DFT results

[AM05] CdHfF6 (space group Fm-3m, No. 225): relative permittivity ε_r (electronic contribution, averaged over directions) = 2.078, polarization-averaged long-wavelength refractive index = 1.442, birefringence (n_e − n_o) = 0.000
[GGA-PBEsol] Cd2HgMgTe4 (space group Pmm2, No. 25) (remark: doubtful): relative permittivity ε_r (electronic contribution, averaged over directions) = 9.185, polarization-averaged long-wavelength refractive index = 3.031